## Ta₂TiPt₂Se₁₀ [Cm], two-dimensional (2D) nanosheet, N = 2 layers
r2SCAN+D3(BJ) results
vacuum work function: 5.25 eV

## ZrReSe4 [C2/m], sheet, 2 layers
r2SCAN meta-GGA results
vacuum work function: 5.54 eV

## YTi₂Ir₂(100) surface [I4/mmm], 6.3 Å thin film
DFT-LDA results
vacuum work function: 4.18 eV

## Ta₅Ga₃, (100)-oriented slab, ≈10-Å-thick layer
DFT (PBEsol) results
vacuum work function: 4.47 eV

## Zn₂In₃(100) surface [P4/mbm], 14.4 Å thin film
vdW-DF3-opt2 results
vacuum work function: 4.23 eV

## Ta₃Mo₄(0001) surface [R3̄m], 6.5 Å thin film
HSE06 hybrid DFT results
vacuum work function: 3.64 eV

## Pt₂PdIn₄, (101̄1)-oriented slab, ca. 7 Å thick, in the ordered crystal's own setting, outermost In sites occupied by Ga
r2SCAN-L results
vacuum work function: 4.37 eV

## ScAuZnIn [F-43m], (110) surface, 11.7 Å film
DFT (PBEsol) results
vacuum work function: 4.32 eV

## Hf3Se2, neutral Se vacancy in a sheet, 20-atom cell
N12 results
vacuum work function: 3.52 eV

## L12 Pt₃Ag(311) surface, 4.8 Å thin film
DFT (PBEsol) results
vacuum work function: 5.50 eV

## IrCu₃(112̄0) surface [R3̄m], 6.5 Å thin film
r2SCAN meta-GGA results
vacuum work function: 4.54 eV

## LaPdGeN(100) surface [P4/nmm], 7.9 Å thin film
EV93 results
vacuum work function: 2.54 eV

## Fe₅Ir(101) surface [P4/mmm], 10.7 Å thin film
DFT (PBEsol) results
vacuum work function: 4.29 eV

## AgP₂VS₆, Mg atom occupying a P lattice site (Mg_P) in a sheet, 1 in every 4 substituted
DFT (PBEsol) results
remark: not the ground state; doubtful
vacuum work function: 5.72 eV

## Ca₂Ni(001) surface [Cmcm], 6.0 Å thin film
DFT-LDA results
vacuum work function: 2.24 eV

## ScAuIn(101̄0) surface [P6₃/mmc], 8.3 Å thin film
r2SCAN meta-GGA results
vacuum work function: 3.19 eV

## Pd2AgZn6 [P-62m], (10-10) surface, 19.2 Å film
HISS results
vacuum work function: 4.65 eV

## Sc₂HfCu(110) surface [P4/mmm], 4.4 Å thin film
r2SCAN+SOC results
vacuum work function: 3.15 eV

## VRu₃(0001) surface [P6₃/mmc], 6.3 Å thin film
mBEEF results
vacuum work function: 4.65 eV

## La₂Mn₂CGe₂(010) surface [C2/m], 8.2 Å thin film
HISS results
remark: doubtful
vacuum work function: 3.62 eV

## Pd₄As(001) surface [P4̄2₁c], 8.5 Å thin film
DFT (PBEsol) results
vacuum work function: 4.77 eV

## TiCr₂, (101̄0)-oriented slab, thickness ≈ 8 Å, Fe substituted for the outermost Cr
r2SCAN meta-GGA results
remark: doubtful
vacuum work function: 4.02 eV

## MgTaGe, (001) film, about 14 Å thick (on the ordered crystal's own axes), with In for the outermost Mg
SOGGA results
vacuum work function: 4.49 eV

## BaPdInSn₂, (100)-oriented slab, ~10 Å thick, indexed on the ordered crystal's axes
DFT-LDA results
vacuum work function: 3.54 eV

## MgNi2In, (10-10) film, about 11 Å thick (on the ordered crystal's own axes), with Al for the outermost In
r2SCAN meta-GGA results
vacuum work function: 4.44 eV

## Pd₂CuAl(100) surface [I4/mmm], 12.0 Å thin film
r2SCAN meta-GGA results
vacuum work function: 4.61 eV

## Pt3Ni [Pmmm], (110) surface, 4.4 Å film
EV93 results
vacuum work function: 4.81 eV

## ScNi₂B₂C(100) surface [I4/mmm], 10.0 Å thin film
r2SCAN meta-GGA results
vacuum work function: 4.45 eV

## Ti₂Ni₃(001) surface [Cmcm], 4.3 Å thin film
DFT (PBEsol) results
vacuum work function: 4.29 eV

## YPt₂Ga, (101̄0)-oriented slab, ~11 Å thick, indexed on the ordered crystal's axes
HSE06 hybrid DFT results
vacuum work function: 3.64 eV

## Rh₂ZnIn₅(001) surface [P4₂/m], 7.1 Å thin film
HSE06 hybrid DFT results
vacuum work function: 4.15 eV

## FeSi₂, (110)-oriented slab, thickness ≈ 8 Å, Co substituted for the outermost Fe
r2SCAN meta-GGA results
vacuum work function: 4.89 eV